Simulation summary

Q: What does GGA-PBEsol give for Pb_Al (site 2 of 2) in Zn₃Al₂SnO₈ (Cm) (1 out of 4)?
A: The substitution energy is 6.9 eV.

Task: estimate the SevenNet-0+D3(BJ) (machine-learned potential) result for S substituting for N (next to 2 Ge and 2 Si) in Ge3Si3N8 (R-3m) (1 in 16).
Answer: substitution energy 2.5 eV

Task: estimate the GGA-PBEsol result for Ag substituting for Pb in PbSn (R-3m) (1 in 16).
Answer: substitution energy 0.0 eV

Q: What does MACE-MPA-0+D3(BJ) (machine-learned potential) give for Zn_Sb (next to 3 Se and 3 Te) in ordered Sb₂Se₀.₅Te₂.₅ (C2/m) (1 out of 12)?
A: The substitution energy is 0.1 eV.

Task: estimate the GGA-PBE result for Hg substituting for In in Mo6InAs (Pm-3) (1 in 4) (remark: doubtful: it includes the strain energy of another functional's geometry).
Answer: substitution energy 0.7 eV

Q: What does r²SCAN give for S_As (site 4 of 5) in Al₂B₃As₅ (Cm) (1 out of 15) (remark: doubtful: it includes the strain energy of another functional's geometry)?
A: The substitution energy is 1.1 eV.

Q: What does DFT-LDA give for Mg substituting for Ag (site 1 of 2) in Ag2O (Cmme) (under +1.6% of biaxial strain in the (110) plane, 1 in 16) (remark: doubtful: it includes the strain energy of another functional's geometry)?
A: The substitution energy is -3.1 eV.

Q: What does PBE+D3(BJ) give for B_Be in beryllium dibromide (C2/c) (1 out of 10)?
A: The substitution energy is 4.6 eV.

Q: What does MACE-MPA-0 (machine-learned potential) give for Si_Sb in half-Heusler ZrCoSb (1 out of 8)?
A: The substitution energy is 0.5 eV.

Q: What does RPBE give for Au substituting for Pb (site 2 of 2) in Pb3SnTe4 (P4/mmm) (1 in 12) (remark: doubtful: it includes the strain energy of another functional's geometry)?
A: The substitution energy is 2.0 eV.

Q: What does GGA-PBEsol give for As_Te in a sheet of Sc₂Se₂Te (1 out of 7)?
A: The substitution energy is 0.8 eV.

Q: What does GGA-PBEsol give for Br_Se (next to 3 W) in ordered W₀.₅Mo₀.₅SeTe (P3m1) (1 out of 8) (remark: doubtful: it includes the strain energy of another functional's geometry)?
A: The substitution energy is 1.2 eV.

Task: estimate the r²SCAN result for Ge_Al (site 2 of 2) in ordered Ga₀.₂₅Al₀.₇₅As (P-3m1) (1 out of 12) (remark: doubtful: it includes the strain energy of another functional's geometry).
Answer: substitution energy 1.3 eV

Q: What does MACE-MPA-0 (machine-learned potential) give for Pb_Bi in BiTaS₄ (P-6m2) (1 out of 4) (remark: doubtful: it includes the strain energy of another functional's geometry)?
A: The substitution energy is -0.1 eV.

Q: What does GGA-PBE give for Al_Si in ordered Ge₀.₇₅Si₀.₂₅O₂ (P2/m) (1 out of 4)?
A: The substitution energy is 0.5 eV.

Q: What does r2SCAN+D3(BJ) give for Zn_Al (next to 4 As) in ordered AlP₀.₆As₀.₄ (I-4m2) (1 out of 25)?
A: The substitution energy is 1.7 eV.

Q: What does PET-OMat-S (machine-learned potential) give for Hg_Al in In₂AlAsSb₂ (Cm) (1 out of 5)?
A: The substitution energy is 0.9 eV.

Q: What does SevenNet-0 (machine-learned potential) give for F substituting for O (site 4 of 4) in Mg4Zn3O7 (C2/m) (1 in 21)?
A: The substitution energy is 0.9 eV.

Task: estimate the PET-OMAD-S (machine-learned potential) result for Sb_Ge (next to 6 Pd and 3 Ti) in TiPdGe (P-62m) (1 out of 9).
Answer: substitution energy 0.7 eV

Task: estimate the MACE-MPA-0 (machine-learned potential) result for Sr substituting for K (site 1 of 2) in KAuC2N2 (R-3) (1 in 6).
Answer: substitution energy -2.1 eV

Q: What does GGA-PBEsol give for substitutional vanadium on the Ti site (site 1 of 3) in TiSiC₂ (P3m1) (1 out of 9)?
A: The substitution energy is 0.5 eV.

Q: What does PBE+rVV10L give for Sb substituting for Sn in TiSnS3Se (P3m1) (1 in 4) (remark: doubtful: it includes the strain energy of another functional's geometry)?
A: The substitution energy is 0.8 eV.

Task: estimate the GGA-PBEsol result for Se_Te in NiAs-type magnesium telluride (P6₃/mmc) (1 out of 24).
Answer: substitution energy -0.6 eV

Q: What does SevenNet-0+D3(BJ) (machine-learned potential) give for Bi_Si in ordered Sn₀.₅Si₀.₅O₂ (Cmmm) (1 out of 4)?
A: The substitution energy is 5.6 eV.

Task: estimate the vdW-DF result for As_S (site 1 of 2) in 4H-stannic sulfide (P6₃mc) (1 out of 16) (remark: doubtful: it includes the strain energy of another functional's geometry).
Answer: substitution energy 2.1 eV

Q: What does rSCAN give for Ga_In in ordered Al₀.₅In₀.₅ (R-3m) (1 out of 16) (remark: doubtful: it includes the strain energy of another functional's geometry)?
A: The substitution energy is -0.1 eV.

Q: What does r²SCAN give for Ag substituting for Co in H2CoO2 (C2/m) (1 in 6) (remark: doubtful: it includes the strain energy of another functional's geometry)?
A: The substitution energy is 2.3 eV.

Q: What does PET-OMat-S (machine-learned potential) give for Br_Te (4-fold site) in a sheet of lanthanum tritelluride (1 out of 24) (remark: doubtful: it relaxed to a cell whose proportions differ from the given one's by over 8%)?
A: The substitution energy is -1.7 eV.

Q: What does GGA-PBEsol give for Si substituting for In in CuPt-ordered InAlP2 (R3m) (1 in 7) (remark: doubtful: it includes the strain energy of another functional's geometry)?
A: The substitution energy is 0.7 eV.

Q: What does MACE-MPA-0 (machine-learned potential) give for In substituting for Hg in KHgAs (P63/mmc) (1 in 8)?
A: The substitution energy is 0.3 eV.

Task: estimate the r2SCAN+rVV10 result for As_Se in ordered PbSe₀.₅Te₀.₅ (P-1) (1 out of 8) (remark: doubtful: it includes the strain energy of another functional's geometry).
Answer: substitution energy 1.7 eV

Task: estimate the MACE-MPA-0 (machine-learned potential) result for Al_Co in MnCoB₄ (Pmm2) (1 out of 4).
Answer: substitution energy 1.2 eV